First-principles data

InPt2Y [P6_3/mmc] was studied in r²SCAN, where its ΔHf equals -1.07 eV per atom.
Within RPBE, the (110) surface of tetragonal WSi2 [I4/mmm] (remark: on (110), next to W) is found to have a ΔE‡(H2* dissociation, RPBE) of 0.08 eV, a DFT-RPBE transition state energy for dissociative chemisorption of H2 of -0.40 eV and a RPBE dissociative adsorption energy of H2 (adjacent fragments) of -0.44 eV.
Within r²SCAN, Ti4CH3 [R-3m] is found to have a compression modulus of 163 GPa.
AlAs3GeZn [Cm] was studied in r²SCAN+rVV10, where its average volume per atom equals 22.5 Å³/atom.